Q: What does PBEsol give for triclinic CuAgAl2S2Te2 (P1)?
A: The longitudinal wave speed c_L in a polycrystal is 4.491 km s⁻¹, the S-wave velocity of the polycrystalline material is 2.233 km s⁻¹ and the θ_D from elastic constants is 260.7 K.

Q: What does r2SCAN give for the (10-10) surface plane of hexagonal ZrNi2Si (P6_3/mmc) (3.4 Å thick)?
A: The γ_surf is 2.72 J/m^2.